Calculated properties

Formula  Method  Shortest interatomic distance across the interface [Å]  Interface dipole [eV]
fcc aluminum(100)/tetragonal AgLaOS(102) junction  r²SCAN+rVV10  1.79  0.883
orthorhombic dimolybdenum carbide (010)/monoclinic scandium niobate (010) junction  r²SCAN+rVV10  2.08  0.231